Calculated properties

Compound; Method; Remark; Electron injection barrier [eV]; Hole injection barrier [eV]
AlP(001)–ZrGe2 interface; r²SCAN with HSE06 band edges; "this method failed a lab check: a barrier's change between two contacts on one III–V crystal; this method failed a lab check: a barrier's change between two nitrides or other such compounds on Si or Ge"; 0.726; 1.53
hexagonal AlB2(10-11)/tetragonal AgYTe2(101); r²SCAN+rVV10 with HSE06 band edges; this method failed a lab check: a barrier's change between two metals on one substrate; 0.546; 0.891